Computed values

With r2SCAN with HSE06 band edges, we obtain for an yttrium substitutional on tellurium (Y_Te) in alpha-O₂Te (remark: a further charge may be stable; this method missed its lab check) a highest stable charge of 2 e and a lowest stable charge of -1 e. With r2SCAN with HSE06 band edges, we obtain for a cadmium substitutional on silicon (Cd_Si) in zircon-type O₄SiZr (remark: a further charge may be stable) a highest stable charge of 2 e and a lowest stable charge of -2 e. With DD-RSH-CAM, we obtain for a lead substitutional on antimony (Pb_Sb) in tellurantimony (Sb₂Te₃) (remark: this method missed its lab check) a highest stable charge of 0.00 e and a lowest stable charge of -1 e. With r2SCAN with HSE06 band edges, we obtain for a silicon interstitial defect (Siᵢ) in ordered Mg₀.₂₅Zn₀.₇₅Se (space group P-43m, cubic) (alloy with an ordered atomic arrangement) (remark: a lower state may be missing; the guest may have taken a host atom's site) a highest stable charge of 4 e.